compound	space group	case	theory	remark	³³S HFC tensor principal component (smallest in magnitude) [MHz]	principal component of A(³³S) with the second-largest magnitude [MHz]	³³S principal hyperfine coupling constant of largest magnitude [MHz]
β-Ga₂O₃	#12	S_O–Zn_Ga, charge 0, spin 1/2, on the Ga site with 4 O at a mean 1.84 Å and the O site with 3 Ga at a mean 1.91 Å, about Cs symmetry, nucleus: S with 1 Zn at 2.31 Å and 2 Ga at 2.31 to 2.32 Å, part of the defect and with the most spin	hybrid DFT (HSE06)	this charge is never the stable one; the isotropic part lacks core polarization	-53.4	-54.3	167